First-principles data

* bimolecular gas-phase addition step NH₃ + MoOCl₄ → Mo(NH₂)(OH)Cl₄: ωB97M-V//ωB97X-D3(BJ) (remark: not checked against measurements) enthalpy of reaction at 298 K 78.4 kJ mol⁻¹, reaction free energy ΔG at 100 °C and 1 bar 130.3 kJ mol⁻¹, reaction free energy ΔG at 200 °C and 1 bar 144.1 kJ mol⁻¹, reaction free energy ΔG at 300 °C and 1 bar 157.7 kJ mol⁻¹, reaction free energy ΔG at 400 °C and 1 bar 171.0 kJ mol⁻¹
* gas-phase reaction Al(CH3CH(CH2)CH3)2(Me-amd) → Al(CH3CH(CH2)CH3)2 + Me-amd, Me-amd: N,N'-dimethylacetamidinate: optB88-vdW//PBE0-D3(BJ) (remark: not checked against measurements) reaction enthalpy at 298 K 474.7 kJ mol⁻¹
* gas-phase reaction PtMe2(cod) + HF → PtMeF(cod) + CH4, cod: 1,5-cyclooctadiene: ωB97M-V//PBE0-D3(BJ) (remark: not checked against measurements) reaction enthalpy at 298 K -47.2 kJ mol⁻¹, free energy change ΔG for the reaction at 298 K, 1 bar -48 kJ mol⁻¹, free energy change ΔG for the reaction at 500 K, 1 bar -48 kJ mol⁻¹, free energy change ΔG for the reaction at 700 K, 1 bar -47 kJ mol⁻¹
* gas-phase reaction WOBr3 → WBr3 + O: r2SCAN+rVV10//PBE0-D3(BJ) (remark: not checked against measurements) reaction enthalpy at 298 K 697.2 kJ mol⁻¹
* the gas-phase reaction PCl3 + NH3 → PCl2(NH2) + HCl: ωB97M(2)//PBE0-D3(BJ) (remark: not checked against measurements) reaction enthalpy at 298 K -5.4 kJ mol⁻¹
* gas-phase reaction Al(C2H5)Br2 → AlBr2 + C2H5: r2SCAN+rVV10//PBE0-D3(BJ) (remark: not checked against measurements) reaction enthalpy at 298 K 290.2 kJ mol⁻¹
* the gas-phase protolysis WF6 + H2O2 → W(OOH)F5 + HF: ωB97M-V//ωB97X-D3(BJ) (remark: this method missed its lab check on transition metals' reaction enthalpies) enthalpy of reaction at 298 K 22.3 kJ mol⁻¹, reaction free energy ΔG at 100 °C and 1 bar 26.4 kJ mol⁻¹, reaction free energy ΔG at 200 °C and 1 bar 27.4 kJ mol⁻¹, reaction free energy ΔG at 300 °C and 1 bar 28.2 kJ mol⁻¹, reaction free energy ΔG at 400 °C and 1 bar 28.9 kJ mol⁻¹
* gas-phase reaction SiMe2(NMe2)2 + NH3 → SiMe2(NH2)(NMe2) + HNMe2: PBE0-D3(BJ) (remark: not checked against measurements) reaction enthalpy at 298 K 4.3 kJ mol⁻¹, reaction entropy ΔSr (298 K, 1 bar) 31 J/(mol K)
* gas-phase reaction CH3CH2OH + Si(NH2)(OSiH3)3 → NH3 + Si(OSiH3)3(OCH2CH3), second reactant: a molecular model of an amino group on oxide; surface modeled: silicon oxynitride: r2SCAN-D4//ωB97X-D3(BJ) (remark: not checked against measurements) enthalpy of reaction at 298 K -51.5 kJ mol⁻¹
* gas-phase reaction MoOF4 + Si(OOH)(OSiH3)3 → Mo(OOSi(OSiH3)3)(OH)F4, second reactant: a molecular model of a hydroperoxide; surface modeled: silica: PBE0-D3(BJ)//ωB97X-D3(BJ) (remark: not checked against measurements) enthalpy of reaction at 298 K 5.7 kJ mol⁻¹
* the gas-phase reaction NbOCl3 → NbCl3 + O: optB88-vdW//PBE0-D3(BJ) (remark: not checked against measurements) reaction enthalpy at 298 K 784.5 kJ mol⁻¹
* the gas-phase reaction As(NHtBu)3 → As(NH2)(NHtBu)2 + Me2C=CH2: ωB97M(2)//PBE0-D3(BJ) (remark: not checked against measurements) reaction enthalpy at 298 K 72.1 kJ mol⁻¹
* protonolysis reaction WF₆ + (CH₃)₂NNH₂ → W(CH₃N(CH₃)NH)F₅ + HF in the gas phase: r2SCAN-D4//ωB97X-D3(BJ) (remark: the same calculation in ωB97M-V missed its lab check on transition metals' reaction enthalpies) enthalpy of reaction at 298 K 0.0 kJ mol⁻¹
* the gas-phase reaction WBr4 + SiH4 → WHBr3 + SiH3Br: PBE0-D3(BJ) (remark: not checked against measurements) reaction enthalpy at 298 K 36.7 kJ mol⁻¹, reaction entropy ΔSr (298 K, 1 bar) 35 J/(mol K)
* gas-phase reaction SiH3(NsBu2) + H2O → SiH2(NsBu2)(OH) + H2: r2SCAN-D4//PBE0-D3(BJ) reaction enthalpy at 298 K -101.3 kJ mol⁻¹
* the gas-phase reaction TaCl4(NiPr2) → TaCl4(NHiPr) + propene: r2SCAN-D4//PBE0-D3(BJ) (remark: not checked against measurements) reaction enthalpy at 298 K 66.2 kJ mol⁻¹
* gas-phase reaction WOI3 → WOI2 + I: optB88-vdW//PBE0-D3(BJ) (remark: not checked against measurements) reaction enthalpy at 298 K 258.8 kJ mol⁻¹
* gas-phase reaction Al(CH3CH(CH3)O)(CH3)2 + Si(OCH3)(OSiH3)3 → Al(OSi(OSiH3)3)(CH3)2 + CH3CH(CH3)OCH3, second reactant: a molecular model of a methoxy group; surface modeled: silica: PW6B95-D3(BJ)//ωB97X-D3(BJ) (remark: not checked against measurements; the new group bends back onto the metal, which a surface may not allow) enthalpy of reaction at 298 K -51.4 kJ mol⁻¹
* the gas-phase oxidative addition Ni(PF3)3 + SiH2Cl2 → Ni(SiH2Cl)Cl(PF3)3: ωB97M-V//ωB97X-D3(BJ) (remark: this method missed its lab check on transition metals' reaction enthalpies; a species has a lower, rearranged form) enthalpy of reaction at 298 K 11.9 kJ mol⁻¹, reaction free energy ΔG at 100 °C and 1 bar 82.8 kJ mol⁻¹, reaction free energy ΔG at 200 °C and 1 bar 102.3 kJ mol⁻¹, reaction free energy ΔG at 300 °C and 1 bar 121.6 kJ mol⁻¹, reaction free energy ΔG at 400 °C and 1 bar 140.8 kJ mol⁻¹
* gas-phase formation of Ti(CH₃O)Cl₃ and HCl from TiCl₄ and CH₃OH by protonolysis: ωB97M-V//ωB97X-D3(BJ) (remark: this method missed its lab check on transition metals' reaction enthalpies) enthalpy of reaction at 298 K -22.2 kJ mol⁻¹, reaction free energy ΔG at 100 °C and 1 bar -23.2 kJ mol⁻¹, reaction free energy ΔG at 200 °C and 1 bar -22.6 kJ mol⁻¹, reaction free energy ΔG at 300 °C and 1 bar -21.9 kJ mol⁻¹, reaction free energy ΔG at 400 °C and 1 bar -21.3 kJ mol⁻¹
* gas-phase reaction Sr(NEtMe)2 → SrH(NEtMe) + MeN=CHMe: r2SCAN-D4//PBE0-D3(BJ) (remark: not checked against measurements) reaction enthalpy at 298 K 154.3 kJ mol⁻¹
* the gas-phase reaction Zr(NMe2)3(NiPr2) → ZrH(NMe2)3 + iPrN=CMe2: r2SCAN-D4//PBE0-D3(BJ) (remark: not checked against measurements) reaction enthalpy at 298 K 166.0 kJ mol⁻¹
* gas-phase reaction CH3N(CH3)CHCHN(CH3)CH3 → CH3N(CH3)CCH + HN(CH3)2: r2SCAN+rVV10//PBE0-D3(BJ) (remark: not checked against measurements) reaction enthalpy at 298 K 172.9 kJ mol⁻¹
* reaction in which gaseous ScCl₃ and Al(N(CH₃)₂)3 swap ligands to produce gaseous Sc(N(CH₃)₂)Cl₂ and Al(N(CH₃)₂)2Cl: PW6B95-D3(BJ)//ωB97X-D3(BJ) (remark: not checked against measurements) enthalpy of reaction at 298 K -2.6 kJ mol⁻¹
* gas-phase reaction Ta(CH3)3Cl2 → Ta(CH3)3Cl + Cl: ωB97M-V//PBE0-D3(BJ) (remark: not checked against measurements) reaction enthalpy at 298 K 417.9 kJ mol⁻¹
* gas-phase reaction Si(OCH3)3(CH2CH2CH3) + Si(OH)(OSiH3)3 → Si(OCH3)2(CH2CH2CH3)(OSi(OSiH3)3) + CH3OH, second reactant: a molecular model of a lone silanol; surface modeled: silica: ωB97M-V//ωB97X-D3(BJ) (remark: not checked against measurements) enthalpy of reaction at 298 K -39.8 kJ mol⁻¹, reaction free energy ΔG at 100 °C and 1 bar -17.0 kJ mol⁻¹, reaction free energy ΔG at 200 °C and 1 bar -11.4 kJ mol⁻¹, reaction free energy ΔG at 300 °C and 1 bar -5.8 kJ mol⁻¹, reaction free energy ΔG at 400 °C and 1 bar -0.2 kJ mol⁻¹
* gas-phase reaction SiH3N(C(CH3)(NCH3))(CH3) → SiH3N(C(CH3)(N))(CH3) + CH3: ωB97M(2)//PBE0-D3(BJ) (remark: not checked against measurements) reaction enthalpy at 298 K 333.0 kJ mol⁻¹
* gas-phase reaction SiEt4 + NH3 → SiEt3(NH2) + C2H6: ωB97M-V//PBE0-D3(BJ) reaction enthalpy at 298 K -58.1 kJ mol⁻¹, free energy change ΔG for the reaction at 298 K, 1 bar -65 kJ mol⁻¹, free energy change ΔG for the reaction at 500 K, 1 bar -71 kJ mol⁻¹, free energy change ΔG for the reaction at 700 K, 1 bar -77 kJ mol⁻¹
* gas-phase protolysis MoCp(CO)2(NO) + N2H4 → Mo(NH2NH)(CO)2(NO) + CpH: CCSD(T)//ωB97X-D3(BJ) (remark: the same calculation in ωB97M-V missed its lab check on transition metals' reaction enthalpies) enthalpy of reaction at 298 K 138.8 kJ mol⁻¹
* gas-phase reaction CHCCHCCCHCHO → CHCCHCCCHCO + H: optB88-vdW//PBE0-D3(BJ) (remark: not checked against measurements) reaction enthalpy at 298 K 309.0 kJ mol⁻¹
* the gas-phase reaction GaH2(NEtMe) → GaH3 + MeN=CHMe: ωB97M-V//PBE0-D3(BJ) (remark: not checked against measurements) reaction enthalpy at 298 K 123.0 kJ mol⁻¹, free energy change ΔG for the reaction at 298 K, 1 bar 79 kJ mol⁻¹, free energy change ΔG for the reaction at 500 K, 1 bar 48 kJ mol⁻¹, free energy change ΔG for the reaction at 700 K, 1 bar 18 kJ mol⁻¹
* vapor-phase conversion of Pt(CH₃)₂(CO)₂ into PtH₂(CH₃)₂(CO)₂ via H₂ oxidative addition: ωB97M-V//ωB97X-D3(BJ) (remark: this method missed its lab check on transition metals' reaction enthalpies) enthalpy of reaction at 298 K 65.3 kJ mol⁻¹, reaction free energy ΔG at 100 °C and 1 bar 108.1 kJ mol⁻¹, reaction free energy ΔG at 200 °C and 1 bar 120.3 kJ mol⁻¹, reaction free energy ΔG at 300 °C and 1 bar 132.7 kJ mol⁻¹, reaction free energy ΔG at 400 °C and 1 bar 145.1 kJ mol⁻¹